Relaxed structures from a DFT study of S on C's site next to interstitial H in C (Fd-3m)

They can include metastable forms and reference structures, such as a clean host or a free molecule. Learned potentials proposed many of the starting structures, and made any amorphous part.

A periodic cell (C255HS, charge -1), relaxed in HSE06:
257
Lattice="-7.0913 7.0913 7.0913 7.0913 -7.0913 7.0913 7.0913 7.0913 -7.0913" pbc="T T T"
C 7.09 5.32 -5.32
C 5.317 7.092 -5.317
C 5.318 5.316 -3.55
C 3.549 7.095 -3.546
C 2.656 2.664 -2.657
C 9.749 2.66 -2.66
C 4.432 4.429 -2.665
C 7.978 4.429 -2.667
C 2.667 6.215 -2.661
C 6.205 6.2 -2.667
C 4.434 7.978 -2.662
C 2.66 9.75 -2.66
C 3.542 1.774 -1.774
C 10.619 1.776 -1.756
C 5.319 3.533 -1.786
C 8.865 3.544 -1.776
C 1.784 3.564 -1.759
C 3.549 5.32 -1.778
C 7.093 5.307 -1.787
C 1.775 7.099 -1.772
C 5.32 7.086 -1.781
C 3.546 8.864 -1.776
C 2.657 0.891 -0.886
C 9.74 0.89 -0.871
C 4.432 2.654 -0.891
C 7.978 2.652 -0.891
C 2.667 4.439 -0.882
C 6.205 4.407 -0.912
C 0.89 6.223 -0.875
C 4.434 6.195 -0.901
C 7.981 6.193 -0.904
C 2.658 7.979 -0.893
C 6.207 7.968 -0.898
C 4.432 9.748 -0.891
C 0.918 2.687 -0.84
C 3.544 0.002 -0.002
C 7.089 -0.003 0.003
C 10.633 -0.002 0.007
C 1.787 1.782 0.019
C 5.318 1.768 -0.003
C 8.858 1.769 0.007
C 3.549 3.542 0.001
C 7.093 3.531 -0.013
C 0.008 3.575 0.034
C 1.775 5.326 0.007
C 5.322 5.28 -0.04
C 8.867 5.311 -0.008
C 0.002 7.106 0.011
C 3.542 7.086 -0.014
C 7.098 7.067 -0.031
C 1.769 8.868 -0.007
C 5.316 8.853 -0.011
C 6.204 6.139 0.817
C 2.657 -0.883 0.885
C 6.203 -0.888 0.889
C 9.746 -0.889 0.891
C 13.294 -0.885 0.886
C 0.888 0.891 0.891
C 4.432 0.885 0.886
C 7.973 0.884 0.891
C 11.521 0.888 0.893
C -0.884 2.671 0.9
C 2.668 2.659 0.897
C 6.205 2.651 0.881
C 9.749 2.657 0.892
C 0.891 4.447 0.907
C 4.434 4.419 0.876
C 7.982 4.412 0.872
C -0.887 6.23 0.911
C 2.66 6.205 0.886
C 0.887 7.985 0.889
C 4.43 7.956 0.859
C 2.653 9.748 0.873
C -0.887 9.753 0.887
C 0.885 11.526 0.884
C 7.099 5.285 1.744
C 5.318 6.991 1.677
C 3.545 -1.768 1.771
C 7.086 -1.776 1.782
C 10.633 -1.776 1.775
C 1.772 0.003 1.773
C 5.318 0 1.774
C 8.861 -0.001 1.776
C 0 1.776 1.778
C 3.55 1.773 1.777
C 7.089 1.769 1.773
C 10.636 1.772 1.777
C 1.775 3.547 1.781
C 5.32 3.536 1.767
C 8.867 3.537 1.771
C -1.771 3.552 1.782
C 0.002 5.331 1.787
C 3.542 5.306 1.768
C -1.772 7.105 1.785
C 1.774 7.094 1.774
C 0.001 8.869 1.775
C 3.537 8.864 1.761
C -1.775 10.636 1.774
C 1.773 10.64 1.77
C 6.269 7.751 2.439
C 6.207 4.418 2.647
C 4.431 6.181 2.641
C 8.009 6.158 2.631
C 4.359 9.813 2.597
C 6.2 -2.657 2.68
C 9.744 -2.66 2.663
C 2.653 -2.646 2.662
C 0.883 -0.883 2.658
C 4.432 -0.882 2.662
C 7.977 -0.884 2.664
C 11.522 -0.887 2.659
C -0.887 0.887 2.66
C 2.66 0.888 2.66
C 6.204 0.887 2.66
C 9.75 0.887 2.661
C -2.657 2.658 2.663
C 0.886 2.66 2.663
C 4.435 2.656 2.66
C 7.978 2.655 2.658
C -0.886 4.437 2.667
C 2.658 4.426 2.661
C 9.759 4.421 2.66
C -2.66 6.209 2.664
C 0.887 6.209 2.667
C -0.887 7.984 2.665
C 2.658 7.979 2.658
C 0.887 9.752 2.657
C -0.887 11.522 2.656
C 3.537 -3.534 3.546
C 10.634 -3.545 3.545
C 1.769 -1.766 3.542
C -0.001 0 3.542
C 3.546 0.003 3.545
C 7.091 0.004 3.549
C -1.771 1.773 3.546
C 1.773 1.773 3.546
C 5.32 1.773 3.546
C 8.864 1.772 3.546
C -3.541 3.541 3.546
C -0.002 3.545 3.549
C 3.545 3.542 3.546
C 7.092 3.541 3.542
C 1.766 5.311 3.549
C 5.316 5.305 3.533
C 8.878 5.299 3.537
C 7.116 7.016 3.472
C 3.528 7.075 3.543
C -1.775 8.864 3.545
C 1.775 8.865 3.545
C 0.001 10.635 3.541
C 7.105 -3.497 3.6
C 5.316 -1.762 3.557
C 8.875 -1.756 3.554
C -1.773 5.321 3.55
C 0 7.094 3.55
C 2.658 -0.88 4.431
C 6.207 -0.875 4.442
C 0.886 0.886 4.429
C 4.434 0.89 4.432
C 7.977 0.89 4.433
C -0.887 2.658 4.432
C 2.659 2.658 4.432
C 6.204 2.659 4.431
C -2.659 4.432 4.433
C 0.882 4.428 4.434
C 4.43 4.426 4.43
C 7.979 4.428 4.427
C -0.887 6.206 4.435
C 2.648 6.19 4.429
C 6.201 6.187 4.408
C -2.662 7.979 4.431
C 0.887 7.976 4.434
C -0.887 9.744 4.425
C 4.43 -2.632 4.454
C 8.005 -2.614 4.454
C 4.336 7.917 4.492
C 6.269 -4.212 4.659
C 3.542 -1.758 5.324
C 7.098 -1.742 5.343
C 1.775 -0.001 5.311
C 5.32 0.009 5.324
C 0 1.77 5.314
C 3.549 1.773 5.314
C 7.09 1.776 5.318
C -1.774 3.545 5.318
C 1.77 3.542 5.319
C 5.317 3.545 5.318
C 8.863 3.545 5.316
C -3.548 5.32 5.316
C -0.002 5.316 5.321
C 3.542 5.311 5.32
C 7.088 5.317 5.311
C -1.775 7.093 5.317
C 1.77 7.088 5.322
C 5.298 7.079 5.331
C 0 8.859 5.316
C 7.116 -5.244 5.393
C 5.318 -3.45 5.419
C 6.201 -6.18 6.223
C 4.431 -4.414 6.229
C 2.66 -2.659 6.205
C 4.434 -0.872 6.215
C 2.667 0.888 6.195
C 6.205 0.894 6.209
C 0.886 2.655 6.203
C 4.431 2.66 6.206
C 7.975 2.661 6.201
C -4.434 4.434 6.202
C -0.888 4.429 6.206
C 2.655 4.428 6.207
C 6.203 4.432 6.203
C -2.66 6.208 6.201
C 0.884 6.202 6.208
C 4.429 6.192 6.218
C -0.887 7.975 6.204
C 6.204 -2.59 6.271
C 7.088 -7.083 7.092
C 5.316 -5.306 7.105
C 3.542 -3.541 7.104
C 5.322 -1.733 7.13
C 3.549 0.005 7.09
C 1.783 1.764 7.074
C 5.318 1.777 7.094
C -3.546 3.547 7.086
C -0.005 3.536 7.094
C 3.542 3.543 7.094
C 7.09 3.548 7.09
C -5.322 5.323 7.087
C -1.775 5.323 7.086
C 1.768 5.314 7.096
C 5.315 5.313 7.097
C 0.914 0.864 7.932
C 4.434 -2.649 7.991
C 2.667 -0.891 7.971
C 4.432 0.892 7.981
C -0.892 2.638 7.976
C 2.653 2.655 7.979
C -2.657 4.444 7.966
C 0.88 4.425 7.985
C 4.429 4.428 7.982
C 1.785 -0.013 8.846
C 0.014 1.719 8.815
C 3.549 -1.773 8.868
C 3.542 1.773 8.864
C 1.76 3.538 8.872
C -1.776 3.551 8.859
C 2.656 0.885 9.745
C 0.855 2.638 9.771
C 4.429 2.659 9.751
C 3.542 0.001 10.636
S -1.511 1.792 10.618
C 1.771 1.774 10.636
H -0.86 1.013 11.397
C 2.657 -0.887 11.519
C 0.896 0.902 11.507
C 1.767 0.007 12.402
C 0.879 -0.88 13.289

A periodic cell (C255HS, charge +1), relaxed in DD-r2SCAN (17.3% exact exchange):
257
Lattice="-7.0913 7.0913 7.0913 7.0913 -7.0913 7.0913 7.0913 7.0913 -7.0913" pbc="T T T"
C 6.204 6.21 -6.202
C 7.09 5.327 -5.31
C 5.321 7.093 -5.319
C 6.205 4.435 -4.427
C 9.746 4.431 -4.431
C 4.439 6.203 -4.434
C 7.091 3.546 -3.543
C 5.323 5.317 -3.543
C 8.861 5.319 -3.545
C 3.562 7.088 -3.547
C 4.446 4.418 -2.657
C 7.977 4.432 -2.658
C 2.713 6.169 -2.659
C 6.208 6.204 -2.658
C 4.442 7.978 -2.659
C 2.671 9.764 -2.653
C 10.635 1.773 -1.773
C 1.777 3.537 -1.771
C 5.326 3.538 -1.772
C 8.863 3.545 -1.773
C 3.575 5.29 -1.767
C 7.093 5.318 -1.772
C 5.325 7.089 -1.77
C 3.562 8.866 -1.769
C 1.773 10.654 -1.769
C 1.936 6.992 -1.674
C 9.749 0.887 -0.888
C 0.886 2.656 -0.885
C 4.434 2.654 -0.888
C 7.977 2.659 -0.888
C 11.522 2.658 -0.887
C 2.669 4.416 -0.88
C 6.209 4.43 -0.886
C 9.748 4.432 -0.887
C 4.447 6.198 -0.879
C 0.927 6.16 -0.841
C 2.713 7.978 -0.85
C 0.885 9.806 -0.85
C -0.002 0.003 0.001
C 10.637 0.002 -0.003
C 1.771 1.771 0
C 5.316 1.77 -0.005
C 8.864 1.774 -0.005
C 0.001 3.542 0.003
C 3.551 3.537 0.003
C 7.092 3.547 -0.003
C 1.789 5.287 0.032
C 5.326 5.315 0.004
C 0.007 7.1 0.025
C 3.575 7.086 0.029
C 1.776 8.868 0.013
C -0.006 10.667 0.029
C 2.653 -0.885 0.883
C 0.884 0.887 0.887
C 4.417 0.885 0.872
C 7.976 0.886 0.876
C 11.526 0.887 0.883
C -0.887 2.658 0.887
C 2.658 2.656 0.888
C 6.202 2.662 0.879
C 9.75 2.66 0.883
C 0.889 4.418 0.901
C 4.434 4.43 0.889
C 7.977 4.436 0.883
C -0.887 6.206 0.892
C 2.669 6.199 0.903
C 6.209 6.205 0.889
C 0.89 7.982 0.9
C 4.446 7.976 0.901
C -0.894 9.762 0.903
C 2.661 9.754 0.892
C 0.884 11.539 0.901
C 5.289 -0.005 1.743
C 10.637 -1.772 1.772
C 1.769 0.001 1.773
C 8.865 -0.004 1.756
C 0 1.773 1.774
C 3.54 1.771 1.77
C 7.086 1.774 1.756
C 10.644 1.773 1.765
C -1.772 3.547 1.772
C 1.772 3.538 1.781
C 5.318 3.546 1.772
C 8.863 3.554 1.765
C 0.001 5.316 1.777
C 3.551 5.316 1.782
C 7.092 5.322 1.772
C -1.776 7.093 1.777
C 1.777 7.09 1.781
C 5.326 7.091 1.781
C -0.002 8.869 1.781
C 3.547 8.862 1.778
C -1.777 10.643 1.782
C 1.77 10.64 1.778
C 4.415 -0.892 2.648
C 7.976 -0.923 2.605
C 6.167 0.886 2.605
C 9.762 0.881 2.647
C 7.971 2.672 2.647
C 0.885 -0.883 2.663
C -0.885 0.887 2.66
C 2.654 0.886 2.658
C -2.657 2.66 2.659
C 0.885 2.656 2.663
C 4.426 2.662 2.656
C -0.887 4.432 2.661
C 2.658 4.431 2.663
C 6.202 4.44 2.657
C -2.661 6.206 2.661
C 0.886 6.204 2.663
C 4.434 6.206 2.664
C -0.888 7.978 2.663
C 2.66 7.978 2.664
C 4.43 9.747 2.66
C -2.662 9.75 2.663
C 0.885 9.752 2.664
C 6.991 -0.099 3.382
C 5.286 -1.804 3.529
C 8.867 -1.785 3.542
C 0 0.001 3.548
C 3.536 -0.001 3.541
C -1.769 1.774 3.545
C 1.77 1.772 3.547
C 5.305 1.777 3.542
C 8.91 1.82 3.499
C 0 3.545 3.546
C 3.54 3.548 3.548
C -3.538 3.554 3.546
C 7.086 3.563 3.544
C -1.772 5.32 3.546
C 1.771 5.319 3.548
C 5.316 5.324 3.549
C -3.547 7.092 3.546
C -0.001 7.091 3.547
C 3.545 7.092 3.549
C -1.774 8.864 3.548
C 1.77 8.863 3.548
C 5.318 8.862 3.547
C -3.544 10.632 3.548
C 3.537 10.629 3.546
C 4.417 -2.673 4.429
C 7.981 -2.673 4.428
C 2.655 -0.887 4.432
C 6.159 -0.931 4.391
C 0.885 0.886 4.433
C 4.417 0.891 4.428
C -0.885 2.659 4.432
C 2.654 2.661 4.433
C 6.167 2.714 4.433
C -2.656 4.436 4.432
C 0.884 4.432 4.432
C 4.417 4.447 4.434
C 7.976 4.443 4.433
C -0.887 6.205 4.431
C 2.655 6.209 4.433
C 6.203 6.209 4.434
C -2.66 7.977 4.432
C 0.885 7.977 4.432
C 4.431 7.978 4.433
C -4.431 9.746 4.433
C -0.884 9.747 4.433
C 2.655 9.747 4.432
S 7.878 0.788 4.531
C 7.09 -5.32 5.319
C 5.315 -3.55 5.317
C 3.54 -1.775 5.317
C 7.099 -1.798 5.31
C 1.771 0 5.319
C 5.293 0.009 5.31
H 7.147 0.057 5.262
C 0 1.771 5.317
C 3.536 1.778 5.32
C -1.77 3.547 5.317
C 1.769 3.546 5.318
C 5.289 3.576 5.324
C -3.546 5.322 5.317
C -0.002 5.318 5.316
C 3.537 5.327 5.319
C 7.088 5.327 5.321
C -1.774 7.091 5.316
C 1.77 7.093 5.317
C 5.317 7.094 5.319
C -3.546 8.861 5.318
C 0 8.862 5.317
C 6.991 1.937 5.418
C 6.204 -6.204 6.205
C 6.205 -2.664 6.204
C 0.886 -0.886 6.205
C 4.426 -0.885 6.204
C -0.883 0.885 6.206
C 2.655 0.887 6.206
C -2.653 2.662 6.207
C 0.885 2.656 6.201
C 4.415 2.671 6.211
C -4.43 4.44 6.207
C -0.887 4.43 6.2
C 2.653 4.435 6.204
C 6.197 4.448 6.212
C -6.207 6.209 6.206
C -2.663 6.205 6.2
C 0.884 6.204 6.201
C 4.429 6.21 6.205
C -4.436 7.977 6.201
C -0.888 7.976 6.201
C 6.159 0.928 6.25
C 5.319 -5.318 7.09
C 3.546 -3.544 7.09
C 1.772 -1.771 7.09
C 5.321 -1.77 7.088
C 0.002 -0.001 7.092
C 3.54 0.002 7.094
C -1.768 1.77 7.093
C 1.77 1.772 7.091
C 5.286 1.79 7.123
C -3.546 3.546 7.091
C -0.001 3.538 7.083
C 3.536 3.552 7.095
C -5.322 5.324 7.093
C -1.778 5.315 7.083
C 1.769 5.317 7.086
C 5.313 5.327 7.096
C -3.555 7.091 7.083
C -0.004 7.089 7.084
C 4.433 -2.658 7.976
C 2.657 -0.886 7.978
C 0.886 0.885 7.978
C 4.417 0.89 7.992
C -0.886 2.654 7.975
C 2.655 2.659 7.979
C -2.662 4.43 7.975
C 0.884 4.418 7.963
C 4.429 4.436 7.98
C -0.894 6.198 7.962
C 2.661 6.203 7.97
C -0.006 5.29 8.834
C 3.546 -1.771 8.863
C 1.772 0.001 8.865
C 0 1.77 8.864
C 3.537 1.773 8.872
C -1.777 3.537 8.858
C 1.77 3.541 8.862
C -3.556 5.316 8.858
C 0.885 2.655 9.749
C -0.894 4.416 9.74
C 2.661 4.427 9.748
C 2.659 -2.656 9.75
C 0.886 -0.884 9.751
C -0.884 0.886 9.754
C 2.655 0.886 9.754
C 1.773 -1.768 10.636
C 0 0.002 10.639
C 1.77 1.771 10.639
C -0.002 3.537 10.632
C 2.658 -0.884 11.523
C 0.885 0.886 11.524
C -0.888 2.656 11.523
C 1.77 0.002 12.409

A periodic cell (C255HS, net moment 1 μB), relaxed in DD-r2SCAN (17.3% exact exchange):
257
Lattice="-7.0913 7.0913 7.0913 7.0913 -7.0913 7.0913 7.0913 7.0913 -7.0913" pbc="T T T"
C 6.202 6.204 -6.202
C 7.09 5.319 -5.319
C 5.316 7.091 -5.316
C 4.43 6.204 -4.431
C 6.203 7.978 -4.431
C 5.317 5.317 -3.548
C 3.547 7.095 -3.545
C 7.09 7.091 -3.548
C 2.659 2.664 -2.657
C 9.744 2.66 -2.657
C 4.431 4.43 -2.663
C 7.976 4.43 -2.664
C 2.665 6.214 -2.66
C 6.204 6.202 -2.665
C 4.433 7.978 -2.662
C 3.544 1.773 -1.773
C 5.318 3.537 -1.782
C 8.861 3.546 -1.774
C 1.784 3.56 -1.763
C 3.548 5.32 -1.776
C 7.091 5.311 -1.783
C 1.774 7.098 -1.772
C 5.318 7.088 -1.78
C 3.545 8.864 -1.776
C 10.604 1.773 -1.747
C 2.658 0.89 -0.885
C 9.731 0.886 -0.865
C 4.431 2.656 -0.889
C 7.975 2.654 -0.888
C 2.666 4.438 -0.883
C 6.203 4.414 -0.905
C 0.889 6.219 -0.878
C 4.433 6.198 -0.897
C 7.98 6.197 -0.9
C 2.657 7.979 -0.891
C 6.206 7.971 -0.897
C 4.43 9.75 -0.892
C 0.915 2.682 -0.847
C -0.004 0.005 0.003
C 3.544 0.002 -0.001
C 7.087 -0.001 0.002
C 10.629 -0.004 0.011
C 1.784 1.779 0.017
C 5.317 1.77 -0.002
C 8.853 1.77 0.011
C 3.547 3.543 0.001
C 7.09 3.535 -0.009
C 0.005 3.567 0.027
C 1.774 5.324 0.005
C 5.32 5.289 -0.03
C 8.865 5.314 -0.005
C 0 7.102 0.008
C 3.541 7.087 -0.012
C 7.096 7.074 -0.025
C 1.769 8.866 -0.004
C 5.316 8.858 -0.013
C 6.204 6.153 0.832
C 2.656 -0.884 0.885
C 6.202 -0.885 0.887
C 9.744 -0.889 0.893
C 0.887 0.89 0.891
C 4.431 0.886 0.886
C 7.971 0.885 0.892
C 11.519 0.887 0.894
C -0.886 2.668 0.899
C 2.665 2.659 0.895
C 6.203 2.653 0.883
C 9.747 2.657 0.892
C 0.889 4.443 0.902
C 4.432 4.422 0.879
C 7.98 4.417 0.876
C -0.888 6.223 0.905
C 2.658 6.205 0.886
C 0.885 7.983 0.888
C 4.43 7.962 0.862
C 2.653 9.749 0.877
C -0.888 9.752 0.888
C 0.884 11.525 0.885
C 5.317 7.015 1.69
C 3.545 -1.768 1.771
C 7.088 -1.77 1.776
C 10.633 -1.776 1.776
C 1.771 0.002 1.774
C 5.317 0.002 1.773
C 8.86 0 1.777
C -0.001 1.775 1.777
C 3.548 1.773 1.777
C 7.087 1.77 1.775
C 10.635 1.772 1.777
C 1.773 3.546 1.779
C 5.318 3.538 1.769
C 8.864 3.539 1.773
C -1.773 3.55 1.781
C -0.001 5.327 1.784
C 3.541 5.308 1.769
C 7.096 5.292 1.751
C -1.773 7.101 1.782
C 1.77 7.092 1.773
C -0.001 8.867 1.775
C 3.538 8.86 1.761
C -1.775 10.634 1.776
C 1.772 10.638 1.772
C 6.27 7.807 2.461
C 4.429 6.184 2.646
C 8.006 6.165 2.636
C 9.746 -2.66 2.663
C 2.653 -2.649 2.661
C 6.203 -2.647 2.669
C 0.884 -0.884 2.658
C 4.43 -0.881 2.66
C 7.977 -0.882 2.663
C 2.658 0.887 2.66
C 6.203 0.888 2.661
C 9.749 0.887 2.662
C -2.659 2.658 2.662
C 0.885 2.659 2.662
C 4.433 2.656 2.66
C 7.976 2.656 2.659
C -0.888 4.436 2.665
C 2.656 4.426 2.661
C 6.205 4.42 2.651
C 9.757 4.423 2.66
C -2.66 6.208 2.663
C 0.884 6.207 2.665
C -0.889 7.982 2.664
C 2.652 7.976 2.659
C -2.662 9.75 2.66
C 0.885 9.752 2.658
C -0.888 11.522 2.658
C 3.538 -3.534 3.55
C 10.635 -3.545 3.546
C 1.769 -1.768 3.544
C 3.545 0.003 3.546
C 7.09 0.005 3.548
C -1.773 1.772 3.546
C 1.771 1.772 3.546
C 5.318 1.773 3.546
C 8.863 1.773 3.546
C -3.543 3.542 3.546
C -0.004 3.544 3.548
C 3.543 3.541 3.546
C 7.09 3.541 3.544
C -1.775 5.32 3.549
C 1.762 5.308 3.549
C 5.314 5.304 3.537
C 8.875 5.302 3.539
C 7.122 7.031 3.486
C -0.002 7.093 3.549
C 3.513 7.066 3.546
C -1.775 8.864 3.546
C 1.769 8.864 3.546
C -0.001 10.635 3.543
C 7.11 -3.49 3.579
C 5.316 -1.76 3.552
C 8.874 -1.757 3.551
C 4.43 -2.635 4.448
C 8.002 -2.622 4.445
C 2.657 -0.881 4.431
C 6.206 -0.875 4.439
C 0.885 0.886 4.429
C 4.433 0.889 4.432
C 7.976 0.89 4.433
C -0.889 2.658 4.431
C 2.657 2.657 4.432
C 6.203 2.658 4.432
C 9.75 2.659 4.431
C -2.661 4.432 4.432
C 0.879 4.426 4.433
C 4.427 4.425 4.432
C 7.978 4.428 4.429
C -0.889 6.206 4.434
C 2.639 6.184 4.433
C 6.197 6.184 4.415
C -2.662 7.978 4.432
C 0.883 7.976 4.434
C -0.888 9.746 4.428
C 4.307 7.898 4.512
C 6.27 -4.233 4.603
C 3.541 -1.761 5.323
C 7.096 -1.748 5.336
C 1.774 0 5.312
C 5.318 0.007 5.322
C -0.001 1.771 5.314
C 3.547 1.773 5.315
C 7.09 1.775 5.319
C -1.775 3.545 5.317
C 1.769 3.542 5.318
C 5.316 3.543 5.319
C 8.863 3.545 5.317
C -3.548 5.32 5.317
C -0.004 5.316 5.32
C 3.538 5.307 5.323
C 7.087 5.315 5.314
C -1.776 7.092 5.317
C 1.764 7.086 5.324
C 5.287 7.065 5.345
C -0.002 8.861 5.317
C 7.122 -5.259 5.379
C 5.317 -3.463 5.395
C 6.197 -6.188 6.226
C 4.429 -4.419 6.226
C 2.658 -2.658 6.205
C 4.433 -0.875 6.212
C 2.665 0.887 6.196
C 6.204 0.892 6.208
C 0.886 2.656 6.201
C 4.43 2.659 6.206
C 7.975 2.66 6.203
C -4.435 4.434 6.202
C -0.889 4.432 6.203
C 2.653 4.426 6.208
C 6.202 4.43 6.206
C -2.661 6.208 6.202
C 0.88 6.201 6.208
C 4.422 6.183 6.227
C 7.971 6.21 6.2
C -0.889 7.976 6.204
C 6.204 -2.605 6.257
C 5.314 -5.309 7.106
C 3.541 -3.541 7.102
C 5.32 -1.742 7.121
C 3.548 0.004 7.09
C 1.783 1.767 7.076
C 5.317 1.776 7.093
C -3.547 3.547 7.087
C -0.003 3.542 7.088
C 3.542 3.543 7.094
C 7.09 3.546 7.091
C -5.322 5.321 7.089
C -1.775 5.324 7.086
C 1.767 5.315 7.095
C 5.314 5.309 7.101
C 0.91 0.873 7.941
C 4.432 -2.652 7.988
C 2.666 -0.89 7.972
C 4.431 0.89 7.98
C -0.889 2.649 7.966
C 2.655 2.656 7.978
C -2.658 4.444 7.966
C 0.88 4.429 7.981
C 4.429 4.426 7.984
C 1.784 -0.01 8.85
C 0.018 1.739 8.809
C 3.547 -1.773 8.867
C 3.544 1.773 8.864
C 1.763 3.541 8.869
C -1.773 3.558 8.852
C 2.659 0.885 9.746
C -2.708 2.714 9.696
C 0.871 2.649 9.761
C 3.544 0 10.637
C 1.774 1.775 10.635
S -1.59 1.739 10.671
H -0.895 0.988 11.422
C 2.658 -0.888 11.52
C 0.899 0.899 11.511
C 1.77 0.004 12.406
